Simulation summary

Zr(NMe2)4 adsorbed on Si(100)-(2×1), with one Cl on each dimer atom, coverage 0.85 per nm², reacted: split into ZrC6H18N3Cl (with Cl from the surface, unbound) and C2H6N (on Si), 1 Zr-N bond opened by HSE06-D3//r²SCAN+rVV10 (remark: not checked against measurements; other products may be lower) -> E_ads for reactive adsorption from the gas phase (negative if exothermic) -0.92 eV
gaseous TiCl(NH3), name: amminechlorotitanium by PBE0-D3(BJ)//ωB97X-D3(BJ) (remark: not checked against measurements) -> negative-ion vertical detachment energy 0.63 eV
HfAl in Cmcm, 0.2 at.% excess Al by PBEsol + transition-state theory with r²SCAN vibrations (remark: the same calculation in r2SCAN missed its lab check on diffusion in compounds; a lower path may exist) -> local Arrhenius slope −kB ∂ln D/∂(1/T) at 300 °C for net-transport, non-tracer D of whole formula units along b 4.12 eV, log10[Df.u. (cm² s⁻¹)] for net mass transport, not tracer diffusion, at 100 °C, ∥ b -57.4, log10[Df.u. (cm² s⁻¹)] for net mass transport, not tracer diffusion, at 300 °C, ∥ b -38.2, log10[Df.u. (cm² s⁻¹)] for net mass transport, not tracer diffusion, at 400 °C, ∥ b -32.8
β-gallium sesquioxide in C2/m, #12, hydrogen interstitial paired with a calcium-for-gallium substitution (H_i–Ca_Ga), charge 0, at a 6-fold site of Ga, C1 symmetry, local vibrational mode: the 3rd highest of 3, a bend or wag of H across its bond to O by HSE06 at r²SCAN's lattice -> harmonic vibrational frequency (80-site supercell, single k-point) 956 cm-1
epsilon-titanium(II) oxide by r²SCAN+rVV10//rev-vdW-DF2 (remark: not checked against measurements) -> formation energy -2.9 eV atom⁻¹ [measured: TiO (phase not stated): formation enthalpy -542.9 kJ/mol, or -2.813 eV/atom (298 K)]
layered-hexagonal AlN with zero layer buckling imposed, -2% biaxial strain relative to the wurtzite phase's (0001) plane by HSE06 on r²SCAN+rVV10 geometries (remark: this method missed its lab check) -> computed band gap Eg 5.1 eV
tetragonal (P42/nmc) Hf0.5Zr0.5O2:Mn with Mn at a cation-site fraction of 9.38% and compensating V_O at an O-site fraction of 4.69%, stress-free, Zr15Hf14Mn3O61 SQS supercell, one configuration by HSE06 on r²SCAN+rVV10 geometries (remark: not checked against measurements; the tetragonal cell is distorted, and is tetragonal only on average; an electronic state is unsure) -> E_HOMO − E_HOMO(polar Pca2_1 phase), anion-aligned -0.34 eV, conduction-band offset relative to the polar Pca21 phase (anion-aligned) 0.23 eV
bare TiN(100), bis(ethylbenzene)molybdenum adsorbed on a full inhibitor layer of trimethoxy(propyl)silane (bound by Si(nPr)(OMe)3 → SiC5H13O2* + CH3O*; 1.7 per nm²), less one molecule per cell,, 1.78 nm² cell by transition-state theory on rev-vdW-DF2//r²SCAN+rVV10 (remark: not checked against measurements; its electronic state is in doubt; with estimated vibrations) -> Arrhenius activation energy of molecular desorption at 250 °C 0.69 eV, 150 °C rate constant for desorption as the intact molecule, as log10(k/s⁻¹) 10.2, 250 °C rate constant for desorption as the intact molecule, as log10(k/s⁻¹) 11.8, 350 °C rate constant for desorption as the intact molecule, as log10(k/s⁻¹) 12.8
tetragonal tin(II) oxide, bismuth-for-tin substitution (Bi_Sn) by DD-RSH-CAM (remark: this method missed its lab check) -> highest thermodynamically stable charge state 1 e, lowest stable charge state 0.00 e
isolated neutral Cl–Cs diatomic system, energies in the center-of-mass system, classical scattering by the repulsive branch of the lowest state identified by scalar-relativistic ωB97M-V (remark: not checked against measurements) -> σm at 100 eV 4.99 Å², σm at 300 eV 2.92 Å², σm at 1000 eV 1.42 Å², σm at 3000 eV 0.680 Å²
(100) ScF3 at the fivefold site, reaction Sc* + 3 F* + Ga(NMe2)3(g) → Sc vacancy + ScF2(NMe2)(g) + GaF(NMe2)2(g) at a top Sc atom (originally bonded to 5 F), 1.62 nm² slab cell by HSE06-D3(BJ)//r²SCAN+rVV10 (remark: r2SCAN+rVV10 missed its lab check on which materials etch; the vacancy's form may be peculiar to r2SCAN+rVV10) -> net reaction energy per atom removed 6.31 eV
wurtzite-structure AlN containing 16.7 at.% zinc and 16.7 at.% titanium relative to total cations, (0001) growth plane, -3% biaxial strain, one quasi-random Al32Zn8Ti8N48 simulation cell, free of domain walls by r²SCAN+rVV10 (remark: not checked against measurements) -> e33 piezoelectric coefficient 0.88 C m⁻², e31 piezoelectric coefficient -0.71 C m⁻², e15 piezoelectric coefficient -0.44 C m⁻², effective thin-film piezoelectric coefficient e31,f -1.01 C m⁻²